DFT results

TbCo6Ge6 (space group P6/mmm); r2SCAN; lightness (L*) 74; CIELAB a* -1; color parameter b* 1; CIE 1976 a,b chroma 1
Rh4ZnGa3 (space group Pmmm); r2SCAN; n(Ga 4p) per atom summed over filled states 2.1; centre of gravity of the occupied Ga 4p states with respect to the Fermi energy -4.58 eV
K2C4O2S2·2H2O (space group P21/c); HSE06; calculated min. direct gap 1.98 eV; calculated band gap in the presence of spin-orbit coupling 1.98 eV
Mg4Sb2O (space group I4/mmm); r2SCAN; shear modulus μ 37.8 GPa; E 95.7 GPa; transverse contraction ratio 0.27; crystal density 4.40 g/cm^3; bulk modulus under hydrostatic loading 68.4 GPa; A_U 0.19
CsLiBaP2O7 (space group P21/c); r2SCAN; 46 component of the elastic stiffness tensor in Voigt notation -1.3 GPa
Ag2FeGeS4 (space group I-42m); r2SCAN; hole eff. mass (ab plane) 3.2 m₀; effective mass of holes in the c direction 9.8 m₀
In4SnSe8 (space group R3m); r2SCAN+rVV10; DOS effective mass m_d* of the conduction band 0.080 m₀; 300 K effective density of conduction-band states N_C 5.7e+17 cm⁻³; gap to the next-higher conduction band 0.65 eV; hole eff. mass 1.3 m₀; hole density-of-states effective mass 7.6 m₀; effective density of states in the valence band at 300 K 5.3e+20 cm⁻³
Bi5Al3Br12 (space group R-3c); r2SCAN+rVV10; V_zz at the Al nucleus 0.88 ×10²¹ V/m²; Al quadrupolar asymmetry parameter η_Q 0.50; magnitude of e²qQ/h at the Al site 3.12 MHz; frequency of the uppermost Al NQR line 0.897 MHz
PuBrCl3 (space group Cmcm); r2SCAN+rVV10; m_e* along b 1.8 m₀; electron effective mass along [001] 4.6 m₀; effective electron mass in the a direction 15 m₀
ordered Mg0.75Hg0.25Se (space group P-43m); GW (G0W0 from r2SCAN); calculated E_g 2.94 eV
Ba2Ag3Au (space group Fmmm); r2SCAN; formation energy from the elements -0.44 eV per atom
SrNi2Ti2O7 (space group Fmm2); r2SCAN+U; mean Bader atomic volume of strontium 16.1 Å3; mean Bader atomic volume of nickel 8.4 Å3; mean Bader atomic volume of titanium 6.8 Å3; mean Bader atomic volume of oxygen 12.2 Å3